r2SCAN+rVV10 predicts that ReNbSSe₃ (P3m1) has an electronic density of states near the Fermi level (within about 0.2 eV) of 0.697 states/eV per atom.